Computed values

[optB88-vdW//rev-vdW-DF2] reaction [CH3][N]1[SiH]2[N]([CH3])[C]12[CH3]* → cyclo[C(CH3)(NCH3)N(CH3)SiH]* on Ir(111) (remark: not checked against measurements; a pose with a barely broken bond is lower; a bond is so stretched that an adsorbate may be little more than its pieces): reaction energy with each species adsorbed separately = 0.45 eV
[rev-vdW-DF2//r2SCAN+rVV10] bare α-quartz SiO2(0001), closed by siloxane bridges, reaction BCl3 → BCl2* + Cl* (dissociative adsorption), 1.44 nm² cell (remark: not checked against measurements; may be largely strain): energy of reaction from isolated reactants to product = 2.67 eV
[r2SCAN on r2SCAN+rVV10 geometries] borophosphosilicate glass with three B and two P to 14 Si (modelled as Si28B6P4O75), reaction B-O + HF → B-F + H-O of one molecule with one B-O bond, at one 1.36 Å bond picked as typical, with the attacked B bonded to 3 O, and the leaving O to 1 B and 1 Si at an angle of 127° to the bond (remark: the same calculation in r2SCAN+rVV10 missed its lab check on reaction energies; the glass is a bond-switching model; the attacked bond doesn't fully break): product-state energy with the free molecule plus empty glass as the zero of energy (negative = more stable) = -0.21 eV
[rev-vdW-DF2//r2SCAN+rVV10] Si(100)-(2×1) with one OH and one H per dimer, all OH on the same side of the dimer row, reaction O-H* + O-Si(SiCl3)Cl2* → (O)2Si(SiCl3)Cl* + HCl (later ligand exchange; following O-H* + Si2Cl6 → O-Si(SiCl3)Cl2* + HCl; the grafted Si is bonded to one O of the surface; SiCl3 = trichlorosilyl), surface cell area 1.18 nm² (remark: not checked against measurements): energy change of reaction to the separated products at the most favorable site identified = 0.45 eV
[r2SCAN+rVV10//rev-vdW-DF2] bond scission of adsorbed CH3C(C)OH that gives CH3C(C)O* and H* on ruthenium (0001) (remark: not checked against measurements): reaction energy with each species adsorbed separately = -0.28 eV
[RPBE//r2SCAN+rVV10] otherwise clean Ge (001)-2×1 surface with −1.5% in-plane lattice strain, reaction SiH2* → SiH* + H* (decomposition of an adsorbed fragment; the group's H moves to a surface Ge atom that is bonded to its site) bridging neighbouring atoms of two dimers in one row (Ge and Ge), surface cell area 2.48 nm² (remark: not checked against measurements): net energy change on reaction, ΔE = 0.56 eV, ΔEr (product at best site found) = -0.03 eV
[rev-vdW-DF2] the reaction NH2* → NH* + H* on Ni-terminated δ-Ni2Si(100) (axes b < a < c) (remark: not checked against measurements): reaction energy with each species adsorbed separately = 0.62 eV
[RPBE//rev-vdW-DF2] the reaction CH3OH* → CH3O* + H* on Co/Si-terminated CoSi2(110) (remark: not checked against measurements): reaction energy with each species adsorbed separately = -0.69 eV
[optB88-vdW//r2SCAN+rVV10] bare W(110) surface, reaction [C4H10O3P]H* + MoCl5 → [C4H10O3P]MoCl4* + HCl at a full inhibitor layer of butylphosphonic acid (bound by BuPO3H2 → PC4H10O3* + ½ H2; 5.4 per nm²), 1.48 nm² surface unit cell (remark: not checked against measurements): ΔEr for non-interacting reactants going to non-interacting products = 0.53 eV
[RPBE//rev-vdW-DF2] the reaction CH3NHCHCH* → CH3NCHCH* + H* on Co/Si-terminated CoSi(100) (remark: not checked against measurements): reaction energy with each species adsorbed separately = 0.16 eV
[optB88-vdW//r2SCAN+rVV10] amorphous TiO2 with 4.1 OH per nm², reaction O-H* + TiCl4 → O-TiCl3* + HCl at a full inhibitor layer of bis(dimethylamino)dimethylsilane (bound by SiMe2(NMe2)2 + H* → SiC4H12N* + C2H7N; 2.0 per nm²), 1.46 nm² cell (remark: not checked against measurements; one patch of a glass that a learned potential made): ΔEr for non-interacting reactants going to non-interacting products = 0.30 eV
[r2SCAN+rVV10] otherwise bare Si0.5Ge0.5(001)-2×1 surface, biaxially strained by −2.0% to match the in-plane lattice of Si, reaction SiH2CH3* → SiH2* + CH3* (decomposition of an adsorbed fragment; the group's CH3 moves to a surface Si atom that is three or more bonds from its site, and its Si atom bonds to a surface Ge atom that is two bonds from its site) at the two atoms of one dimer (Si-SiH2CH3 and Si-H), surface cell area 2.36 nm² (remark: not checked against measurements; a state with two lone dangling bonds may have a lower, spin-polarized form; one random arrangement of the alloy): net energy change on reaction, ΔE = -0.30 eV
[optB88-vdW//rev-vdW-DF2] Ti(NH)Cl(ads) → Ti(NH)(ads) + Cl(ads) on TiN(100) with mixed N/Ti termination (remark: this method puts whole depositions too far uphill): reaction energy with each species adsorbed separately = 1.44 eV
[RPBE//rev-vdW-DF2] CH3CCHCCH(ads) → CH2CCHCCH(ads) + H(ads) on IrAl(110) with mixed Al/Ir termination (remark: not checked against measurements): reaction energy with each species adsorbed separately = 0.25 eV
[r2SCAN+rVV10//rev-vdW-DF2] dissociation of adsorbed HI into adsorbed H and adsorbed I on Si-terminated RhSi(011) with the MnP structure (b < a < c setting) (remark: not checked against measurements): reaction energy with each species adsorbed separately = -1.37 eV
[optB88-vdW//rev-vdW-DF2] step in which adsorbed Al(CH3)2Cl and adsorbed CuCl react to give adsorbed Al(CH3)2Cl2 and adsorbed Cu on Al-terminated θ-CuAl2(001) (remark: this method puts whole depositions too far uphill; the surface itself rearranges): reaction energy with each species adsorbed separately = -0.05 eV